When Ru2B3 (space group P63/mmc) is calculated with r²SCAN+rVV10, the average DOS within approximately ±0.4 eV of the Fermi level is 0.200 states/eV per atom.
When a S substitutional on N ($\mathrm{S_{N}}$) in In$_{3}$NPAs (space group P3m1) (1 in 4) is calculated with rSCAN, the average DOS within approximately ±0.4 eV of the Fermi level is 0.084 states/eV per atom.